Task: estimate the r2SCAN meta-GGA result for Si diffusion by exchange with a vacancy in zirconium in P6₃/mmc (replacing zirconium, with a zirconium-site vacancy as its partner).
Answer: m_Si, lowest-energy state 0.0 Bohr magnetons, ΔV_rel (ground state) -25.7 Å^3 and d_min(Si-Zr) in the lowest-energy configuration 2.99 Å